| Formula | Symmetry | Theory | DOS at the Fermi level [per eV per atom] |
|---|---|---|---|
| MgPd5Sb | #123 | r2SCAN | 0.25 |
| Zr4PtGa3 | #25 | r2SCAN | 0.60 |
| La5SiTe4 | #87 | r2SCAN+rVV10 | 0.54 |
| Co9Si4B2 | #121 | r2SCAN | 0.28 |